Computed values

Formula & Space group & Theory & Result \\
\hline
LaAuO2F2 & C2/c, #15 & DFT-r2SCAN & mass density 7.44 g/cm³; E_hull (compound itself excluded from the hull) 311 meV atom⁻¹; atomization energy per atom 4.78 eV/atom \\
ordered FeI0.5Br1.5 & P1, #1 & PBE+U & mass density 4.03 g/cm³ \\
potassium thallium aluminum oxide KTlAl2O4 & P21, #4 & DFT-r2SCAN & mass density 5.13 g/cm³; E_hull (compound itself excluded from the hull) -4 meV atom⁻¹; atomization energy per atom 5.26 eV/atom \\
intermetallic NaInSn & P3112, #151 & DFT-r2SCAN & mass density 5.02 g/cm³; E_hull (compound itself excluded from the hull) 21 meV atom⁻¹; atomization energy per atom 2.45 eV/atom; DOS at the Fermi level 0.10 per eV per atom \\
Cs2MnBr5 & P4/mmm & r2SCAN+U & mass density 3.84 g/cm³; E_hull (compound itself excluded from the hull) 27 meV atom⁻¹ \\
monoclinic GaAlO3 & C2/m, #12 & DFT-r2SCAN & mass density 4.80 g/cm³; atomization energy per atom 5.66 eV/atom \\
strontium gold aluminum silicide SrAuAl2Si & I4mm, #107 & DFT-PBE & mass density 5.90 g/cm³; E_hull (compound itself excluded from the hull) -62 meV atom⁻¹; atomization energy per atom 3.76 eV/atom; DOS at the Fermi level 0.26 per eV per atom \\
Sr6N3ICl2 & P-3m1, #164 & DFT-r2SCAN & mass density 4.35 g/cm³; E_hull (compound itself excluded from the hull) 4 meV atom⁻¹; atomization energy per atom 3.97 eV/atom \\